Formula  Symmetry  System  Method  Substitution energy [eV]
ilmenite-type ZnSnO3  R-3  Mn substitutional on Sn (Mn_Sn), 1/8 substitution  r2SCAN+rVV10  -0.53